Computed values

PBEsol run on monoclinic N2OSiTi in Cc, #9, at 8 GPa (remark: doubtful) finished: hole mass (harmonic mean over directions) = 2.598 m_e
PBE run on rhombohedral As2In5Sb3 in R3m, #160 finished: formation energy = -0.15 eV/atom
PBE run on VS2, sheet (remark: without LO-TO splitting) finished: highest zone-center phonon = 424 cm-1
PBEsol run on orthorhombic GeSnV in Fdd2, #43 finished: spin polarisation near the Fermi level = 32.58 %, largest spin moment on one atom = 0.706 μB